r2SCAN+rVV10 on rev-vdW-DF2 geometries run on bare Cu(100) substrate, ordered monolayer of the thiol C11H22S (R-SH → RS* + ½ H2, R = undec-10-enyl), grafting density 5.26 molecules/nm², 2 per simulation cell (remark: not checked against measurements) finished: work function of the bare surface = 4.66 eV